formula; system; method; remark; result
bare Ru(0001) slab; "Si(NCO)4 adsorbed on a full inhibitor layer of (dimethylamino)trimethylsilane (bound by SiMe3(NMe2) → SiC5H14N* + ½ H2; 1.9 per nm²), less one molecule per cell,, 1.57 nm² periodic slab model"; transition-state theory on rev-vdW-DF2//r²SCAN+rVV10; "not checked against measurements; with estimated vibrations"; "Arrhenius activation energy of molecular desorption (250 °C) 3.39 eV; log10 of the rate constant of molecular desorption in s⁻¹ (150 °C) -17.5; log10 of the rate constant of molecular desorption in s⁻¹ (250 °C) -9.7; log10 of the rate constant of molecular desorption in s⁻¹ (350 °C) -4.5"
amorphous Si3N4 with surface densities of 4.3 NH2 and 4.3 NH per nm²; reaction N-H* + Ru(acac)2(CO)2 → N-Ru(acac)(CO)2* + Hacac (Ru(acac)2(CO)2 = bis(acetylacetonato)dicarbonylruthenium), supercell area 2.33 nm², p_gas = 10 Pa; transition-state theory on r²SCAN+rVV10; "not checked against measurements; its edge-sharing tetrahedra may be unusually reactive; one patch of a glass that a learned potential made; the slab has a lower form"; "Arrhenius activation energy of desorption of the gaseous product (250 °C) 1.04 eV; log10 of the prefactor of desorption of the gaseous product in s⁻¹ (250 °C) 19.8; log10 of the rate constant of desorption of the gaseous product in s⁻¹ (250 °C) 9.8"